Formula	Space group	System	Method	Result
Sr2AuO2Cl	R-3m	lattice fixed to that of Sr2AuO2Br	r²SCAN	⟨dNN⟩ 2.358 Å; average nearest-neighbor distance at the 18-coordinate Cl site 3.660 Å
TiTaAgAl	Pmmm	lattice fixed to that of TiTaRuAl	r²SCAN	⟨dNN⟩ 2.727 Å; average nearest-neighbor distance at the 14-coordinate Ag site 2.906 Å
gallium(III) oxide (Ga2O3)	Pnma	-	r²SCAN	⟨dNN⟩ 1.865 Å; a-axis lattice constant 5.555 Å; cell length b 2.914 Å; average Ga-site bond length (first coordination sphere) 2.323 Å
TlGaAlP3	P3m1	lattice fixed to that of InGaAlP3	r²SCAN	⟨dNN⟩ 2.382 Å; average nearest-neighbor distance at the 4-coordinate Tl site 2.527 Å
KTlGeCl6	F-43m	lattice fixed to that of CsKGeCl6	HSE06	⟨dNN⟩ 2.600 Å; average nearest-neighbor distance at the 12-coordinate Tl site 3.630 Å
IrRhZnGa	F-43m	biaxially strained by +3% in the (110) plane, cell otherwise fixed	r²SCAN	⟨dNN⟩ 2.621 Å; shortest Ga nearest-neighbour distance 2.618 Å; distance from Ga to its farthest first-shell neighbor 2.679 Å
BaAlSnH	P3m1	lattice fixed to that of SrAlSnH	r²SCAN	⟨dNN⟩ 2.177 Å; average nearest-neighbor distance at the 3-coordinate Ba site 2.648 Å
Cd4MgS4Se	R3m	+2.4% biaxial strain in the (11-20) plane, other dimensions held	r²SCAN	⟨dNN⟩ 2.568 Å; shortest Cd nearest-neighbour distance 2.583 Å; distance from Cd to its farthest first-shell neighbor 2.699 Å
Y2Sc	Cmcm	lattice fixed to that of La2Sc	r²SCAN	⟨dNN⟩ 3.506 Å; average nearest-neighbor distance at the 12-coordinate Y site 3.624 Å
InGa2AlAs4	Cm	on the lattice of InGa2AlP4	r²SCAN	⟨dNN⟩ 2.384 Å; average nearest-neighbor distance at the 4-coordinate As site 2.414 Å
Al5Sb3As2	Cm	biaxially strained by +2.25% in the (001) plane, cell otherwise fixed	HSE06	⟨dNN⟩ 2.582 Å; shortest Al nearest-neighbour distance 2.496 Å; distance from Al to its farthest first-shell neighbor 2.707 Å
Y2TiInN	P4/mmm	lattice fixed to that of Y2HfInN	r²SCAN	⟨dNN⟩ 2.506 Å; average nearest-neighbor distance at the 2-coordinate Ti site 2.205 Å
RbNaMgO2	C2/c	biaxially strained by +3% in the (001) plane, cell otherwise fixed	r²SCAN	⟨dNN⟩ 2.283 Å; shortest Rb nearest-neighbour distance 3.001 Å; distance from Rb to its farthest first-shell neighbor 3.345 Å
CoPdPt2N	P4/mmm	lattice fixed to that of CoPdNi2N	r²SCAN	⟨dNN⟩ 2.041 Å; average nearest-neighbor distance at the 2-coordinate Pt site 1.899 Å
1T-titanium ditelluride	-	shear strain of +1.5% between the [1-100] and [0001] directions	r2SCAN+D3(BJ)	⟨dNN⟩ 2.759 Å; shortest Ti nearest-neighbour distance 2.759 Å; distance from Ti to its farthest first-shell neighbor 2.763 Å
Rh2PtNiAl4	R-3m	shear strain of +3% between the [1-100] and [0001] directions	r²SCAN	⟨dNN⟩ 2.526 Å; shortest Al nearest-neighbour distance 2.493 Å; distance from Al to its farthest first-shell neighbor 3.098 Å